FeSi-type OsSi (space group P213); HSE06; calculated energy gap: 1.1 eV [expt.: band gap = 0.34 eV (direct)]